Simulation summary

When Rb2Er2TeS6 [C2/m, #12] is calculated with r2SCAN+rVV10, the splitting of the top two valence bands is 0.51 eV.

When Na6WO6 [R-3, #148] is calculated with r2SCAN meta-GGA, the splitting of the top two valence bands is 0.00 eV.

We ran r2SCAN meta-GGA on Ba6Y2Al4O15 [P2/c, #13] and found that its splitting of the top two valence bands is 0.00 eV.

When Hf2ON2 [P1, #1] is calculated with r2SCAN meta-GGA, the splitting of the top two valence bands is 0.03 eV.

When CsSeCN [Pnma, #62] is calculated with r2SCAN+rVV10, the splitting of the top two valence bands is 0.00 eV.

We ran r2SCAN meta-GGA on RbZn(HSeO3)2Cl [P2/c, #13] and found that its splitting of the top two valence bands is 0.00 eV.

We ran r2SCAN meta-GGA on CsBiO3 [R-3, #148] and found that its splitting of the top two valence bands is 0.00 eV.

We ran r2SCAN meta-GGA on MgPo(BO3)2 [R-3] and found that its splitting of the top two valence bands is 0.85 eV.

We ran r2SCAN+rVV10 on In2HfBr5Cl [I4mm] and found that its splitting of the top two valence bands is 0.23 eV.

We ran r2SCAN+rVV10 on NaSr2AcTe4 [P2/m, #10] and found that its splitting of the top two valence bands is 0.00 eV.

When C2H12Br4HgN6 [C2/c, #15] is calculated with r2SCAN+rVV10, the splitting of the top two valence bands is 0.00 eV.

We ran r2SCAN+rVV10 on Pb2TmPaS6 [R3, #146] and found that its splitting of the top two valence bands is 0.12 eV.

We ran r2SCAN+rVV10 on C3H16N6O2S3 [C2/c, #15] and found that its splitting of the top two valence bands is 0.00 eV.

We ran r2SCAN+rVV10 on Sr2OBr2 [Ibam, #72] and found that its splitting of the top two valence bands is 0.06 eV.

We ran r2SCAN meta-GGA on Cs2In4O7 [P-31m, #162] and found that its splitting of the top two valence bands is 0.00 eV.

When K2BaThTe4 [P2/m, #10] is calculated with r2SCAN+rVV10, the splitting of the top two valence bands is 0.10 eV.